Computed values

With DFT (PBE), we obtain for a sheet of InTe an ionization energy of 5.42 eV.
With DFT (PBEsol), we obtain for Ga2Hg2Mn (Fmmm, #69) ((001) biaxial strain, ε∥ = -3.6%, ε⊥ = 0) (remark: not the ground state) a net moment of 0.20 μB/atom.
Calculations on Ge5SiN8 (F-43m, #216) with DFT (PBE) yield a mean electron mass of 0.39 m_e.
Calculations on Ni4MnCo2Pd (P-4m2, #115) with DFT (PBEsol) yield an energy of formation of 0.03 eV/atom.